First-principles data

Compound; Case; Functional; Remark; Result
Mg_Al or Mg_Ga at the Al0.5Ga0.5As/GaAs(001) interface; impurity sheet density 1.56×10¹⁴ cm⁻²; r2SCAN; -; "energy difference ΔE (Al site in the bulk-like region of Al0.5Ga0.5As minus main interfacial site) 0.09 eV; energy difference ΔE (Ga site in the bulk-like region of Al0.5Ga0.5As minus main interfacial site) 0.03 eV"
Pb substituting for Ge or Si at the Ge/Si(001) heterointerface; impurity sheet density 1.69×10¹⁴ cm⁻²; r2SCAN; -; "energy on the substitutional site in the interior of Si relative to the main interface site 0.08 eV; energy change on moving the solute from the main interface site to a substitutional site in the 6th Si atomic layer 0.08 eV; energy change on moving the impurity from the main interface site to a substitutional site in the third atomic layer of Si 0.07 eV; energy of the substitutional solute in the first atomic layer on the Si side, relative to the primary interface site 0.03 eV; energy of the substitutional solute in the first atomic layer on the Ge side, relative to the primary interface site 0.07 eV; substitutional impurity energy in the second atomic plane of germanium, referenced to the principal interface site 0.00 eV"
interfacial germanium impurity on silicon lattice sites, TiSi(111) on Si(001); impurity sheet density 1.12×10¹⁴ cm⁻²; r2SCAN; "an idealized interface; this method failed its lab check"; "energy on the substitutional site in the interior of Si relative to the main interface site 0.12 eV; ΔE (substituting for Si in Si atomic layer 7, with respect to the main interfacial site) 0.10 eV; energy change on moving the impurity from the main interface site to a substitutional site in the third atomic layer of Si 0.07 eV; substitutional impurity energy in the second atomic plane of silicon, referenced to the principal interface site 0.05 eV; energy of the substitutional solute in the first atomic layer on the Si side, relative to the primary interface site 0.00 eV; energy difference ΔE (Si site in the bulk-like region of TiSi minus main interfacial site) 0.45 eV"
interfacial antimony impurity on silicon lattice sites, TiSi(101) on Si(001); impurity sheet density 1.69×10¹⁴ cm⁻²; HSE06; "a nearly equal site gives another shift; an idealized interface; the same calculation in r2SCAN failed its lab check"; "energy on the substitutional site in the interior of Si relative to the main interface site 0.84 eV; energy change on moving the impurity from the main interface site to a substitutional site in the third atomic layer of Si 0.35 eV; substitutional impurity energy in the second atomic plane of silicon, referenced to the principal interface site 0.00 eV; energy difference ΔE for Si-site substitution in the first TiSi atomic layer, measured from the main interface site 0.02 eV; energy difference ΔE (Si site in the bulk-like region of TiSi minus main interfacial site) 1.38 eV"
interfacial selenium impurity on silicon lattice sites, MoSi2(110) on Si(001); impurity sheet density 1.12×10¹⁴ cm⁻²; HSE06; "an idealized interface; the same calculation in r2SCAN failed its lab check"; "energy on the substitutional site in the interior of Si relative to the main interface site 2.30 eV; energy change on moving the impurity from the main interface site to a substitutional site in the third atomic layer of Si 0.00 eV; energy difference ΔE (Si site in the bulk-like region of MoSi2 minus main interfacial site) 2.88 eV"
Sn_Si at the CoSi2/Si(001) interface with 0.5 ML Co; impurity sheet density 1.69×10¹⁴ cm⁻²; r2SCAN; "the contact is strongly strained; an idealized interface; this method failed its lab check"; "energy on the substitutional site in the interior of Si relative to the main interface site 0.33 eV; ΔE (substituting for Si in Si atomic layer 7, with respect to the main interfacial site) 0.30 eV; energy change on moving the impurity from the main interface site to a substitutional site in the third atomic layer of Si 0.21 eV; energy of the substitutional solute in the first atomic layer on the Si side, relative to the primary interface site 0.18 eV; solute energy relative to the main interface site (substituted for Si, second atomic layer on the CoSi2 side) 0.00 eV; energy difference ΔE (Si site in the bulk-like region of CoSi2 minus main interfacial site) 1.23 eV"
interfacial Te occupying the N site in the TiN(111)/GaN(10-10) junction; impurity sheet density 3.03×10¹⁴ cm⁻²; r2SCAN; "the contact is strongly strained; a lone dopant may differ; an idealized interface; this method failed its lab check on Si and Ge"; "energy difference ΔE (N site in the bulk-like region of GaN minus main interfacial site) 3.82 eV; energy at the N site in the sixth atomic layer of GaN relative to the main interface site 3.52 eV; ΔE vs. main interface site (N site, 3rd atomic layer of GaN) 1.99 eV; energy difference ΔE for N-site substitution in the first GaN atomic layer, measured from the main interface site 0.77 eV; energy difference ΔE for N-site substitution in the first TiN atomic layer, measured from the main interface site 0.00 eV; energy difference ΔE (N site in the bulk-like region of TiN minus main interfacial site) 5.32 eV"
N substituting for Ge or Si at the Ge/Si(001) heterointerface; impurity sheet density 1.69×10¹⁴ cm⁻²; r2SCAN; another sort of site lies lower; "energy on the substitutional site in the interior of Si relative to the main interface site 0.04 eV; ΔE (main interface site → interstitial site in Si interior) -0.16 eV; energy change on moving the solute from the main interface site to a substitutional site in the 6th Si atomic layer 0.08 eV; energy change on moving the impurity from the main interface site to a substitutional site in the third atomic layer of Si 0.00 eV; energy change on moving from the main interface site to an interstitial site in the interface -0.23 eV; substitutional impurity energy in the second atomic plane of silicon, referenced to the principal interface site 0.00 eV"
B occupying the Si site at the SiO2/Si(001) boundary, graded model; impurity sheet density 1.69×10¹⁴ cm⁻²; r2SCAN; "a nearly equal site gives another shift; energies inside the insulator are largely the cost of charging the slab; an idealized interface; this method failed its lab check"; "energy difference ΔE (O site in the bulk-like region of SiO2 minus main interfacial site) 2.82 eV; energy difference ΔE (Si site in the bulk-like region of SiO2 minus main interfacial site) 3.18 eV"
Ge_Si at the NiSi2(110)/Si(110) interface; impurity sheet density 1.59×10¹⁴ cm⁻²; HSE06; "an idealized interface; the same calculation in r2SCAN failed its lab check"; "energy on the substitutional site in the interior of Si relative to the main interface site 0.02 eV; energy change on moving the impurity from the main interface site to a substitutional site in the third atomic layer of Si 0.02 eV; substitutional impurity energy in the second atomic plane of silicon, referenced to the principal interface site 0.00 eV; energy difference ΔE (Si site in the bulk-like region of NiSi2 minus main interfacial site) 0.38 eV"
In0.5Ga0.5As on InP(001) with F incorporated interstitially at the interface; impurity sheet density 1.43×10¹⁴ cm⁻²; HSE06; -; "interstitial site energy in the bulk-like region of InP, referenced to the main interfacial site 0.20 eV; energy change on moving from the main interface site to an interstitial site in the interface 0.00 eV; interstitial site energy in the bulk-like region of In0.5Ga0.5As, referenced to the main interfacial site 0.17 eV"
Mg substituting for In at the Au(001)/InP(001) interface; impurity sheet density 1.43×10¹⁴ cm⁻²; HSE06; "a lone dopant may differ; an idealized interface; the same calculation in r2SCAN failed its lab check on Si and Ge"; "ΔE vs. main interface site (In site, 3rd atomic layer of InP) 0.26 eV; energy difference ΔE for In-site substitution in the first InP atomic layer, measured from the main interface site 0.00 eV"
SiO2 on Si0.5Ge0.5(001) with H incorporated interstitially at the interface; impurity sheet density 1.62×10¹⁴ cm⁻²; HSE06; "another sort of site lies lower; a nearly equal site gives another shift; energies inside the oxide are probably several eV too high; an idealized interface; this method failed its lab check"; "interstitial site energy in the bulk-like region of Si0.5Ge0.5, referenced to the main interfacial site 0.36 eV; energy change on moving from the main interface site to an interstitial site in the interface 0.00 eV; ΔE_site (O-substitutional, at interface, main interface site = 0) -0.49 eV; interstitial site energy in the bulk-like region of SiO2, referenced to the main interfacial site 0.88 eV"
Ge_Al or Ge_Ga at the AlAs/GaAs(001) interface; impurity sheet density 1.56×10¹⁴ cm⁻²; HSE06; -; "energy difference ΔE (Ga site in the bulk-like region of GaAs minus main interfacial site) 0.03 eV; solute energy relative to the main interface site (substituted for Ga, second atomic layer on the GaAs side) 0.03 eV; energy difference ΔE for Al-site substitution in the first AlAs atomic layer, measured from the main interface site 0.00 eV; energy difference ΔE (Al site in the bulk-like region of AlAs minus main interfacial site) 0.00 eV"
interfacial gallium impurity on silicon lattice sites, WSi2(110) on Si(001); impurity sheet density 1.12×10¹⁴ cm⁻²; r2SCAN; "an idealized interface; this method failed its lab check"; energy difference ΔE (Si site in the bulk-like region of WSi2 minus main interfacial site) 0.83 eV
Sc_Ga or Sc_In at the In0.25Ga0.75N/GaN(0001) interface; impurity sheet density 2.85×10¹⁴ cm⁻²; HSE06; a nearly equal site gives another shift; "energy difference ΔE (Ga site in the bulk-like region of GaN minus main interfacial site) 0.09 eV; energy difference ΔE for Ga-site substitution in the first GaN atomic layer, measured from the main interface site -0.01 eV; solute energy relative to the main interface site (substituted for In, second atomic layer on the In0.25Ga0.75N side) 0.00 eV; energy difference ΔE (In site in the bulk-like region of In0.25Ga0.75N minus main interfacial site) 0.02 eV"
interfacial Y_Ti in TiSi(111)/Si(001); impurity sheet density 1.12×10¹⁴ cm⁻²; r2SCAN; "an idealized interface; this method failed its lab check"; "ΔE (main interface site → interstitial site in Si interior) 4.80 eV; solute energy relative to the main interface site (substituted for Ti, second atomic layer on the TiSi side) 0.00 eV; ΔE vs. main interface site (Ti site, 3rd atomic layer of TiSi) 0.97 eV; energy difference ΔE (Ti site in the bulk-like region of TiSi minus main interfacial site) 1.52 eV"
substitutional S on the Si site at the type-B CoSi2/Si(111) interface; impurity sheet density 1.95×10¹⁴ cm⁻²; HSE06; "the contact is strongly strained; a lone dopant may differ; an idealized interface; the same calculation in r2SCAN failed its lab check"; "energy on the substitutional site in the interior of Si relative to the main interface site 1.68 eV; energy change on moving the impurity from the main interface site to a substitutional site in the third atomic layer of Si 1.93 eV; substitutional impurity energy in the second atomic plane of silicon, referenced to the principal interface site 0.00 eV; energy difference ΔE (Si site in the bulk-like region of CoSi2 minus main interfacial site) 1.57 eV"
interfacial indium impurity on silicon lattice sites, MoSi2(001) on Si(110); impurity sheet density 1.59×10¹⁴ cm⁻²; r2SCAN; "the contact is strongly strained; an idealized interface; this method failed its lab check"; "energy on the substitutional site in the interior of Si relative to the main interface site 1.43 eV; E(Si site, 5th atomic layer of Si) − E(main interface site) 1.31 eV; substitutional impurity energy in the second atomic plane of silicon, referenced to the principal interface site 0.92 eV; energy of the substitutional solute in the first atomic layer on the Si side, relative to the primary interface site 0.00 eV; energy difference ΔE for Si-site substitution in the first MoSi2 atomic layer, measured from the main interface site 0.62 eV; energy difference ΔE (Si site in the bulk-like region of MoSi2 minus main interfacial site) 2.08 eV"
oxygen impurity on the arsenic site at the Al(001)/GaAs(001) interface, arsenic-terminated; impurity sheet density 1.56×10¹⁴ cm⁻²; r2SCAN; "a nearly equal site gives another shift; an idealized interface; this method failed its lab check on Si and Ge"; "energy difference ΔE (As site in the bulk-like region of GaAs minus main interfacial site) 1.26 eV; dopant energy when replacing arsenic in the seventh atomic layer on the GaAs side, referenced to the principal interface site 1.21 eV; ΔE vs. main interface site (As site, 3rd atomic layer of GaAs) 0.91 eV; energy difference ΔE for As-site substitution in the first GaAs atomic layer, measured from the main interface site 0.00 eV"
As_Si at the NiSi2(110)/Si(110) interface; impurity sheet density 1.59×10¹⁴ cm⁻²; r2SCAN; "a nearly equal site gives another shift; an idealized interface; this method failed its lab check"; "energy on the substitutional site in the interior of Si relative to the main interface site 0.52 eV; E(Si site, 5th atomic layer of Si) − E(main interface site) 0.44 eV; energy change on moving the impurity from the main interface site to a substitutional site in the third atomic layer of Si 0.30 eV; substitutional impurity energy in the second atomic plane of silicon, referenced to the principal interface site 0.00 eV; energy of the substitutional solute in the first atomic layer on the Si side, relative to the primary interface site 0.09 eV; energy difference ΔE (Si site in the bulk-like region of NiSi2 minus main interfacial site) 0.87 eV"
O as an interstitial at the interface of Si0.5Ge0.5 on Si(001); 1.69×10¹⁴ per cm²; r2SCAN; the alloy is an ordered stand-in; "ΔE (main interface site → interstitial site in Si interior) 0.09 eV; energy change on moving from the main interface site to an interstitial site in the interface 0.00 eV; interstitial site energy in the bulk-like region of Si0.5Ge0.5, referenced to the main interfacial site -0.03 eV"
S_Si substitutional defect at the C54 TiSi2(111)/Si(001) interface; impurity sheet density 1.12×10¹⁴ cm⁻²; r2SCAN; "a lone dopant may differ; an idealized interface; this method failed its lab check"; "layer-resolved impurity site energy, silicon site, atomic layer 2 of TiSi2 (C54 phase), vs. main interface site 0.00 eV; E(X_Si, bulk C54-TiSi2) − E(main interface site) 0.61 eV"
Si0.75Ge0.25 on (110) Si with C substitution for either Ge or Si at the interface; impurity sheet density 1.19×10¹⁴ cm⁻²; r2SCAN; the alloy is an ordered stand-in; "energy on the substitutional site in the interior of Si relative to the main interface site 0.07 eV; E(Si site, 5th atomic layer of Si) − E(main interface site) 0.06 eV; energy change on moving the impurity from the main interface site to a substitutional site in the third atomic layer of Si 0.04 eV; substitutional impurity energy in the second atomic plane of silicon, referenced to the principal interface site 0.01 eV; energy of the substitutional solute in the first atomic layer on the Si side, relative to the primary interface site 0.00 eV; energy difference ΔE for Si-site substitution in the first Si0.75Ge0.25 atomic layer, measured from the main interface site 0.01 eV"
Al in place of Ga or In at the interface of In0.5Ga0.5P on GaAs(001); 1.56×10¹⁴ per cm²; r2SCAN; -; "energy difference ΔE (Ga site in the bulk-like region of GaAs minus main interfacial site) 0.10 eV; relative energy when substituting for Ga in the 8th GaAs atomic layer (main interface site = 0) 0.10 eV; energy on the Ga site in the fourth atomic layer of GaAs relative to the main interface site 0.10 eV; solute energy relative to the main interface site (substituted for Ga, second atomic layer on the GaAs side) 0.08 eV; energy difference ΔE for In-site substitution in the first In0.5Ga0.5P atomic layer, measured from the main interface site 0.03 eV; energy difference ΔE for Ga-site substitution in the first In0.5Ga0.5P atomic layer, measured from the main interface site 0.00 eV"
interstitial K at the SiO2/Si(001) interface, abrupt model; impurity sheet density 1.69×10¹⁴ cm⁻²; HSE06; "energies inside the insulator are largely the cost of charging the slab; a lone dopant may differ; an idealized interface; this method failed its lab check"; "ΔE (main interface site → interstitial site in Si interior) 4.31 eV; energy change on moving from the main interface site to an interstitial site in the interface 0.00 eV"
Si_Ga or Si_In at the In0.5Ga0.5P/GaAs(001) interface; impurity sheet density 1.56×10¹⁴ cm⁻²; r2SCAN; -; "energy difference ΔE (Ga site in the bulk-like region of In0.5Ga0.5P minus main interfacial site) 0.09 eV; energy difference ΔE (In site in the bulk-like region of In0.5Ga0.5P minus main interfacial site) -0.13 eV"
C_Si at the NiSi(001)/Si(001) interface; impurity sheet density 1.12×10¹⁴ cm⁻²; r2SCAN; "another sort of site lies lower; the contact is strongly strained; an idealized interface; this method failed its lab check"; energy difference ΔE (Si site in the bulk-like region of NiSi minus main interfacial site) 3.10 eV
In in place of Ge at the interface of NiGe(001) on Ge(001); 1.03×10¹⁴ per cm²; r2SCAN; "the contact is strongly strained; an idealized interface; this method failed its lab check"; energy difference ΔE (Ge site in the bulk-like region of NiGe minus main interfacial site) 0.54 eV
Be in place of Ge at the interface of GaAs on Ge(110); 1.46×10¹⁴ per cm²; HSE06; -; "energy on the substitutional site in the interior of Ge relative to the main interface site 0.13 eV; energy of the substitutional solute in the first atomic layer on the Ge side, relative to the primary interface site 0.00 eV"
S_As or S_P at the In0.5Ga0.5P/GaAs(001) interface; impurity sheet density 1.56×10¹⁴ cm⁻²; HSE06; -; "energy difference ΔE (As site in the bulk-like region of GaAs minus main interfacial site) 0.18 eV; energy difference ΔE for As-site substitution in the first GaAs atomic layer, measured from the main interface site 0.08 eV; solute energy relative to the main interface site (substituted for P, second atomic layer on the In0.5Ga0.5P side) 0.00 eV; energy difference ΔE (P site in the bulk-like region of In0.5Ga0.5P minus main interfacial site) -0.01 eV"
interstitial O at the WSi2(110)/Si(001) interface; impurity sheet density 1.12×10¹⁴ cm⁻²; r2SCAN; "another sort of site lies lower; an idealized interface; this method failed its lab check"; "ΔE (main interface site → interstitial site in Si interior) 0.68 eV; energy change on moving from the main interface site to an interstitial site in the interface 0.00 eV; interstitial site energy in the bulk-like region of WSi2, referenced to the main interfacial site 4.49 eV; energy difference ΔE (W site in the bulk-like region of WSi2 minus main interfacial site) 3.65 eV"